Calculated properties

| Compound | Symmetry | System | Functional | Remark | Electronic DOS in a window of about ±0.2 eV centered on the Fermi energy [states/eV per atom] |
|---|---|---|---|---|---|
| Mg3Rh2NiIn3 | P-62m | - | PBEsol | doubtful: the k-mesh, or the interpolation on it, may be too coarse | 0.404 |
| rhombohedral CaCu2Al | R-3m | (10-10) surface plane, 12.1 Å thick film | HSE06 | - | 0.382 |